Simulation summary

Te4As3PI4 [P3m1], +2.4% uniaxial strain along [1-100] / r²SCAN+D3(BJ) / energy relative to the unstrained cell: 3.144 meV/atom / uniaxial stress, positive in tension: 1.319 GPa
BaLi<sub>4</sub>As<sub>2</sub> [R-3m] / RS-DDH / calculated band gap: 1.22 eV
Zn<sub>2</sub>GeSiN<sub>4</sub> [I-4], -3% equibiaxial strain in (001) / PBEsol on HSE06 bands+SOC / electron mobility at 300 K (mean over directions): 702.0 cm²/(V s) / electron mobility at 300 K (in the strained plane, on average): 690.9 cm²/(V s) / electron mobility at 300 K (normal to the strained plane): 724.2 cm²/(V s)
BeO<sub>2</sub> [Pa-3] / AM05 / static dielectric constant: 13.1